Simulation summary

r2SCAN gives CmSiBO5 (P31) a nearest-neighbour bond length d(B–O) of 1.44 Å, a nearest-neighbour bond length d(Si–O) of 1.60 Å and a minimum Cm–O interatomic distance of 2.37 Å.
r2SCAN predicts that La2RhIn (Pnma) has a nearest-neighbour bond length d(La–Rh) of 2.85 Å and a nearest-neighbour bond length d(Rh–In) of 2.97 Å.
r²SCAN+U gives NiRhCm2O6 (P21/c) a nearest-neighbour bond length d(Rh–O) of 2.00 Å, a nearest-neighbour bond length d(Ni–O) of 2.03 Å and a minimum Cm–O interatomic distance of 2.30 Å.
r2SCAN gives LaY2Pt2 (P4/mbm) a minimum Pt–Pt interatomic distance of 3.03 Å, a nearest-neighbour bond length d(La–Pt) of 3.05 Å and a nearest-neighbour bond length d(Y–Pt) of 3.05 Å.
r²SCAN+U predicts that BaFe3(CO3)4 (R3) has a nearest-neighbour bond length d(C–O) of 1.27 Å, a nearest-neighbour bond length d(Fe–O) of 2.07 Å and a nearest-neighbour bond length d(Ba–O) of 2.61 Å.
r²SCAN+rVV10 predicts that LaCuSnTeSe2 (Cmcm) has a nearest-neighbour bond length d(Cu–Se) of 2.46 Å, a nearest-neighbour bond length d(Cu–Te) of 2.67 Å, a nearest-neighbour bond length d(La–Se) of 2.99 Å and a nearest-neighbour bond length d(Sn–Se) of 3.04 Å.
r2SCAN predicts that Ta4GeB2As (P-6m2) has a nearest-neighbour bond length d(Ta–B) of 2.26 Å, a nearest-neighbour bond length d(Ta–As) of 2.64 Å and a nearest-neighbour bond length d(Ta–Ge) of 2.71 Å.
r²SCAN+U predicts that Ba2YWO6 (R-3m) has a nearest-neighbour bond length d(W–O) of 1.98 Å, a nearest-neighbour bond length d(Y–O) of 2.23 Å and a nearest-neighbour bond length d(Ba–O) of 2.95 Å.
r2SCAN gives NaTl2InF6 (Fm-3m) a nearest-neighbour bond length d(In–F) of 2.08 Å, a nearest-neighbour bond length d(Na–F) of 2.25 Å and a nearest-neighbour bond length d(Tl–F) of 3.06 Å.
r²SCAN+rVV10 gives Fr2Li3Br5 (C2/m) a nearest-neighbour bond length d(Li–Br) of 2.48 Å and a nearest-neighbour bond length d(Fr–Br) of 3.63 Å.
r2SCAN predicts that YbFeON (Pca21) has a nearest-neighbour bond length d(Fe–N) of 1.87 Å, a nearest-neighbour bond length d(Fe–O) of 2.08 Å and a nearest-neighbour bond length d(Yb–O) of 2.20 Å.
r2SCAN predicts that ScNb5 (Cmmm) has a minimum Nb–Nb interatomic distance of 2.73 Å and a nearest-neighbour bond length d(Sc–Nb) of 2.96 Å.